crystal, symmetry, theory, "energy of mixing ΔE_mix (reference states: Cd₄ZnS₄Te and Cd₄ZnSe₄Te, both in space group Imm2) [meV atom⁻¹]"
Cd4ZnSe2S2Te, C2, PBEsol, 2.579